Q: What does transition-state theory on HSE06-D3(BJ)//r2SCAN+rVV10 give for the reaction O-H* + Hf(NO3)4 → O-Hf(NO3)3* + HNO3 at a full inhibitor layer of aniline (bound by aniline + OH* → C6H6N* + H2O; 4.2 per nm²) on amorphous HfO2 with 6.7 OH per 100 Å² of surface (1.19 nm² cell, gas at 10 Pa) (remark: not checked against measurements; a surface atom is drawn up, over an unknown barrier; from a constrained structure, not a true saddle; its electronic state is in doubt; one patch of a glass that a learned potential made; the top may be a constrained point on the way into the layer; with estimated vibrations)?
A: The log k (base 10, k in s⁻¹) for the surface reaction from the adsorbed state at 250 °C is -15.7.